{"compound": "yttrium orthoaluminate (YAlO₃)", "space_group": "Pnma, orthorhombic", "system": "H substitutional on O (5-fold site), 4.17% H doping", "method": "SOGGA", "net μ_spin per cell [μB]": 1, "largest atomic spin magnetic moment [μB]": 0.225}
{"compound": "LiB6C", "space_group": "Amm2", "system": "neutral B vacancy (site 2 of 5), 64-atom cell", "method": "MS-B86bl", "net μ_spin per cell [μB]": 1, "largest atomic spin magnetic moment [μB]": 0.360}